DFT results

| Crystal | Symmetry | Method | Result |
|---|---|---|---|
| NbPdPt | Imm2 | r²SCAN | average volume per atom 15.7 Å³ per atom |
| SrPd2Sn2 | C2/m | r²SCAN | unscreened intraband plasma energy 4.72 eV; minimum unscreened plasma energy over polarizations 4.34 eV; lowest plasmon energy 12.07 eV; quasi-static Q_LSPR (−ε1/ε2) at 633 nm 0.36; solar absorptance αs (opaque) 41 %; luminous transmittance T_lum for a 10 nm thin film 37 % |